Simulation summary

r²SCAN run on Ta5Mn (C2/m, no. 12) finished: DOS at EF = 0.91 per eV per atom
r²SCAN run on Sc2NbFe9 (R-3m, no. 166) finished: average net Bader charge per Sc atom = 1.45 e, average net Bader charge per Nb atom = 1.06 e, average net Bader charge per Fe atom = -0.44 e
r²SCAN run on Sc3PtZn (Cmcm, no. 63) finished: DOS at EF = 0.64 per eV per atom
r2SCAN+U run on Cu3B7O13I (F-43c, no. 219) finished: average net Bader charge per Cu atom = 1.26 e, average net Bader charge per B atom = 2.43 e, average net Bader charge per O atom = -1.56 e, average net Bader charge per I atom = -0.54 e